DFT results

compound, case, theory, remark, stable charge state q at EF = EV (In0.5Ga0.5As) [e], stable charge state at the CBM of In0.5Ga0.5As [e]
As on Ga's site with added H near the interface of Al2O3 on cation-terminated In0.5Ga0.5As(001), "d = 3.1 Å into In0.5Ga0.5As, measured from interface 1 (Al2O3 on the upper, cation-terminated (001) face of In0.5Ga0.5As)", TASK, one site in one model; shallow levels aren't counted; the passivant doesn't stay bonded at the defect; its depth differs with its charge, 1, -1